LaYAg2Sn2 in P3m1 / DFT (r2SCAN) / DOS at EF with SOC: 0.12 per eV per atom
Ca5(AsO4)3(O2) in P63/m / DFT (r2SCAN) / Vzz(As): -2.07 ×10²¹ V/m² / ηQ(As): 0.39 / As quadrupolar coupling magnitude: 15.6 MHz / highest As NQR frequency: 7.99 MHz